Simulation summary

MnHfB4 (Pbam, #55) by r2SCAN → density 8.75 g/cm³, energy above competing phases 35 meV/atom, cohesive energy 6.40 eV/atom, states at Fermi level 0.23 per eV per atom
LiMgMn3Si8B48 (Pm) by r2SCAN → density 2.77 g/cm³, cohesive energy 5.79 eV/atom, states at Fermi level 0.092 per eV per atom
Ge3Ir2Te3 (R-3) by r²SCAN+rVV10 → density 9.05 g/cm³, energy above competing phases -34 meV/atom, cohesive energy 4.75 eV/atom
OsBa2C2 (Cmcm, #63) by r2SCAN → density 6.82 g/cm³, energy above competing phases 189 meV/atom, cohesive energy 5.39 eV/atom, states at Fermi level 0.40 per eV per atom
CdI2-type CoBr2 by r²SCAN+rVV10 → density 5.00 g/cm³, energy above competing phases -182 meV/atom, cohesive energy 3.28 eV/atom [experiment: density 4.91 g/cm³ (hexagonal, 298 K), cohesive energy 3.1 eV per atom]
Cs2KCoH6 (Fm-3m) by r2SCAN → density 3.79 g/cm³, cohesive energy 2.37 eV/atom
CuSnOF7 (P-1) by r²SCAN+rVV10 → density 4.51 g/cm³, energy above competing phases 20 meV/atom, cohesive energy 3.67 eV/atom, states at Fermi level 0.35 per eV per atom
MoRb10As14O2S2I2 (P1, #1) by r²SCAN+rVV10 → density 3.55 g/cm³, cohesive energy 3.19 eV/atom
Sn2TiAs4 (I4/mmm, #139) by r²SCAN+rVV10 → density 6.17 g/cm³, energy above competing phases 285 meV/atom, cohesive energy 3.52 eV/atom, states at Fermi level 0.49 per eV per atom
Al3InN4 (R3m, #160) by r2SCAN → density 4.49 g/cm³, energy above competing phases 107 meV/atom, cohesive energy 5.18 eV/atom
VNbAl2Te6 (P3m1, #156) by r²SCAN+rVV10 → density 5.55 g/cm³, energy above competing phases 75 meV/atom, cohesive energy 3.91 eV/atom
Cr3Al5O12 (P321, #150) by r²SCAN+U → density 4.49 g/cm³